Calculated properties

gaseous SnCl4(py)⁺, doublet, in loosely held pieces, cation of: tetrachloro(pyridine)tin; ωB97X-D3(BJ) (remark: DFT may falsely share the charge between the ion's pieces); zero-point energy 2.593 eV
gaseous Sn(dmamp), name: (1-dimethylamino-2-methyl-2-propoxo)tin; ωB97X-D3(BJ); zero-point energy 5.484 eV